Relaxed structures from a DFT study of the aqueous cleavage of the Si-O bond of Si(CH3)3-OH (a cluster model of a low-k organosilicate) by acid hydrolysis with H3O⁺; 3 further explicit waters

They can include metastable forms and fragments. Learned potentials proposed many of the starting structures.

The reactants' complex (3 C, 19 H, 5 O and 1 Si atoms, charge +1, singlet), relaxed in B3LYP-D4 in a continuum of water:
28
pbc="F F F"
C 1.511 2.599 -1.899
Si 1.053 1.285 -0.663
C 0.182 -0.161 -1.443
C 2.53 0.747 0.338
O -0.108 1.937 0.4
O -1.41 -3.12 0.311
O -0.172 -1.682 2.325
O -3.111 -0.941 0.145
O -1.612 0.362 1.764
H 1.94 3.483 -1.397
H 0.633 2.924 -2.48
H 2.265 2.213 -2.605
H 0.838 -0.639 -2.189
H -0.083 -0.917 -0.688
H -0.741 0.158 -1.953
H 3.296 0.295 -0.315
H 2.991 1.603 0.859
H 2.241 -0.001 1.094
H 0.122 2.747 0.884
H -1.789 -3.986 0.531
H -0.509 -2.289 1.622
H -0.867 -3.274 -0.48
H 0.764 -1.537 2.116
H -0.991 -0.409 2.051
H -2.572 -1.767 0.092
H -2.258 -0.077 1.093
H -1.032 1.022 1.241
H -3.113 -0.576 -0.754

The products' complex (3 C, 19 H, 5 O and 1 Si atoms, charge +1, singlet), relaxed in B3LYP-D4 in a continuum of water:
28
pbc="F F F"
C 0.532 2.422 0.918
Si 1.106 1.025 -0.168
C 2.953 1.026 -0.412
C 0.213 1.007 -1.806
O 0.747 -2.814 -0.566
O -1.869 -3.039 0.346
O -3.216 0.975 0.449
O -1.675 -0.787 1.555
O 0.68 -0.378 0.684
H 0.761 3.393 0.448
H -0.557 2.373 1.082
H 1.031 2.393 1.9
H 3.482 1.014 0.555
H 3.274 0.145 -0.992
H 3.269 1.928 -0.964
H 0.461 1.906 -2.395
H -0.879 0.985 -1.66
H 0.497 0.123 -2.401
H 1.405 -3.464 -0.269
H -1.977 -3.813 0.921
H -0.949 -3.095 -0.007
H 0.817 -1.242 0.224
H -3.269 1.784 0.983
H -2.827 1.26 -0.395
H -2.294 -0.1 1.126
H -1.85 -1.702 1.118
H -0.714 -0.553 1.259
H 0.849 -2.774 -1.531

The reactants' complex (3 C, 19 H, 5 O and 1 Si atoms, charge +1, singlet), relaxed in B3LYP-D4 in a continuum of water:
28
pbc="F F F"
C 0.152 1.904 -0.499
Si 0.056 0.419 0.605
C -1.595 -0.415 0.601
C 1.516 -0.708 0.472
O 0.148 1.032 2.264
O -0.241 -1.168 -2.953
O -0.192 -3.344 -1.134
O 2.294 0.103 -2.934
O -1.773 1.946 3.499
H 1.114 2.427 -0.375
H 0.064 1.591 -1.552
H -0.664 2.611 -0.281
H -1.808 -0.803 -0.407
H -2.397 0.292 0.869
H -1.617 -1.259 1.309
H 1.564 -1.133 -0.542
H 2.454 -0.158 0.655
H 1.445 -1.537 1.193
H 0.97 1.427 2.606
H -0.197 -1.906 -2.311
H -0.859 -4.009 -1.371
H 0.644 -0.746 -2.923
H -0.705 1.436 2.797
H -0.453 -3.047 -0.248
H 2.498 0.503 -3.794
H 2.265 0.853 -2.319
H -2.325 1.229 3.856
H -2.359 2.459 2.917

The products' complex (3 C, 19 H, 5 O and 1 Si atoms, charge +1, singlet), relaxed in B3LYP-D4 in a continuum of water:
28
pbc="F F F"
C 0.779 1.906 -1.675
Si 1.27 0.737 -0.314
C 3.103 0.406 -0.285
C 0.669 1.32 1.352
O -2.047 -0.828 -1.023
O 0.406 -2.73 1.164
O -3.03 1.462 -0.324
O -2.345 -2.619 0.785
O 0.474 -0.713 -0.688
H -0.314 2.045 -1.7
H 1.243 2.894 -1.518
H 1.102 1.53 -2.66
H 3.354 -0.351 0.477
H 3.458 0.041 -1.262
H 3.658 1.328 -0.041
H 1.168 2.261 1.64
H 0.882 0.572 2.133
H -0.419 1.502 1.34
H -2.274 -1.518 -0.294
H 0.758 -2.495 2.038
H 0.835 -3.571 0.937
H -2.449 0.07 -0.755
H -2.341 1.978 0.127
H -3.288 2.004 -1.087
H -1.397 -2.727 1.037
H -2.796 -2.322 1.591
H 0.563 -1.451 -0.035
H -1.021 -0.731 -0.961
